Within DFT (PBEsol), the orthorhombic Pd₃P(010) surface in Pnma, no. 62 (3.7 Å film) is found to have an electronic density of states near the Fermi level (within about 0.2 eV) of 0.770 states/eV per atom.